First-principles data

Q: What does r2SCAN+rVV10 with HSE06 band edges give for P63/mmc MgMoN2(0001) on top of P63/mmc MoSe2(0001)?
A: The valence offset (film less substrate) is 1.11 eV and the conduction offset (film less substrate) is 0.988 eV.

Q: What does r2SCAN+rVV10 with HSE06 band edges give for C2/m Al2O3(100) on top of C2/c CaGa4O7(100)?
A: The valence offset (film less substrate) is -0.223 eV and the conduction offset (film less substrate) is 1.93 eV.